Calculated properties

| crystal | space group | functional | result |
|---|---|---|---|
| monoclinic Hf$_{2}$NbZn$_{2}$ | C2/m, No. 12 | r2SCAN | L* 78; a* value 1; yellowness (b*) 3; C* value in CIELAB color space 3 |
| hexagonal BaAuSn | P-6m2, No. 187 | r2SCAN | nearest-neighbour bond length d(Au–Sn) 2.80 Å; nearest-neighbour bond length d(Ba–Au) 3.63 Å |